Computed values

Within GW (G0W0 from PBE), hexagonal CsBa2AsCl2 (P-6m2) (+2.25% [11-20] uniaxial strain) is found to have a calculated band gap of 1.7 eV.